First-principles data

Task: estimate the HSE06 ΔSCF on r2SCAN+rVV10 geometries result for a surface Ge atom (bonded to O and 2 Ge, and to O of the adsorbate; 1.6 Å below the adsorbate-free surface's top heavy atom) beside reacted O2 (inserted into a surface Ge-Ge bond) on Ge(100)-(2×1), with one OH and one H on each dimer, and every OH on the same side of the row (coverage 0.78 per nm²) (remark: a 3p hole stands in for the 3d one; other products may be lower).
Answer: core-level Ge 3d5/2 binding energy (from the vacuum level of the adsorbate-free surface, calibrated to one measured line) 34.95 eV and core-level Ge 3d5/2 binding-energy shift (relative to the substrate's own line) 0.99 eV